Calculated properties

According to GGA-PBE, K2H4PN in Pm has a highest zone-centre vibration of the computed cell of 3338 cm⁻¹.
According to PET-MAD-S 1.6 (machine-learned potential), CuAu-I Ga0.5Al0.5As has a highest zone-centre vibration of the computed cell of 367.8 cm⁻¹.
According to GFN1-xTB (tight binding), ordered Al0.75Ga0.25P in P-43m has a highest zone-centre vibration of the computed cell of 368.9 cm⁻¹ and an energy of mixing from GaP and AlP in the F-43m structure of -35.34 meV/atom.
At the PET-OMAD-S (machine-learned potential) level, Al3BN4 in P-43m shows a highest zone-centre vibration of the computed cell of 774.1 cm⁻¹ and an energy of mixing from BN and AlN in the F-43m structure of 212.6 meV/atom.
According to rVV10, CdI2-type SnSe2 has a highest zone-centre vibration of the computed cell of 221.3 cm⁻¹.
According to PET-OMat-S (machine-learned potential), Cs2PbSnICl5 in Pmmm has a highest zone-centre vibration of the computed cell of 227.3 cm⁻¹.
At the PET-OMAD-S (machine-learned potential) level, ordered PbSe0.5S0.5 in P4/mmm shows a highest zone-centre vibration of the computed cell of 92.29 cm⁻¹.
At the GGA-PBE level, Na3S2O in P3 shows a highest zone-centre vibration of the computed cell of 666.6 cm⁻¹ and an energy of mixing from NaO and NaS in the P-62m structure of -27.32 meV/atom.
At the GGA-PBE level, ordered Hf0.5Ti0.5GeO4 in I-4m2 shows a highest zone-centre vibration of the computed cell of 899.0 cm⁻¹.
At the MACE-MPA-0 (machine-learned potential) level, Ge4Bi3SbTe10 in Pm shows a highest zone-centre vibration of the computed cell of 157.9 cm⁻¹ and an energy of mixing from Ge2Sb2Te5 and Ge2Bi2Te5 in the Cm structure of 0.574 meV/atom.
According to PBE+D3(BJ), ordered InSb0.25As0.75 in P-43m (remark: doubtful) has a highest zone-centre vibration of the computed cell of 201.8 cm⁻¹.
At the GGA-PBE level, In2AlBN4 in Cm shows a highest zone-centre vibration of the computed cell of 768.9 cm⁻¹.
At the PBE+D3 level, PbK2PBr in Cmmm (remark: doubtful: the k-mesh, or the interpolation on it, may be too coarse) shows a highest zone-centre vibration of the computed cell of 246.7 cm⁻¹.
According to GFN1-xTB (tight binding), a sheet of Pt2Se3S has a highest zone-centre vibration of the computed cell of 284.0 cm⁻¹.
According to GGA-PBEsol, Y4SO5 in P21212 has a highest zone-centre vibration of the computed cell of 582.7 cm⁻¹.
According to GGA-PBEsol, ZnCdTe2 in P-4m2 has a highest zone-centre vibration of the computed cell of 169.5 cm⁻¹ and an energy of mixing from CdTe and ZnTe in the F-43m structure of 10.83 meV/atom.